Calculated properties

MnZn4Te4Se in I-4 / DFT-HSE06 / calculated minimum direct band gap 2.44 eV
Hf3SnO8 in P-1 / DFT-HSE06 / calculated minimum direct band gap 5.04 eV
GaCuGeTe4 in I-4 / DFT-HSE06 / calculated minimum direct band gap 1.23 eV / bandgap calculated with spin–orbit coupling (SOC) 0.61 eV
Hf4SrN6 in Cmcm / DFT-HSE06 / calculated minimum direct band gap 1.39 eV / bandgap calculated with spin–orbit coupling (SOC) 1.39 eV
Cd5Al2Te8 in I-4m2 / DFT-HSE06 / calculated minimum direct band gap 1.97 eV / bandgap calculated with spin–orbit coupling (SOC) 1.69 eV
kesterite-type ZnCu2GeTe4 / DFT-HSE06 / calculated minimum direct band gap 0.75 eV
Hg3Cu2S4 in P2_1/c / DFT-HSE06 / calculated minimum direct band gap 1.43 eV / bandgap calculated with spin–orbit coupling (SOC) 1.40 eV
GdSO4F in P2_1/c / DFT-HSE06 / calculated minimum direct band gap 7.42 eV / bandgap calculated with spin–orbit coupling (SOC) 7.23 eV
AgLaBaTe3 in Cmcm / DFT-HSE06 / calculated minimum direct band gap 1.86 eV / bandgap calculated with spin–orbit coupling (SOC) 1.35 eV
ZnCu2GeTeS3 in Cm / DFT-HSE06 / calculated minimum direct band gap 1.17 eV
ordered Mg0.25Cd0.5Zn0.25Se in I-42m / DFT-HSE06 / calculated minimum direct band gap 2.19 eV
HgCd3O4 in Pmn21 / DFT-HSE06 / calculated minimum direct band gap 0.60 eV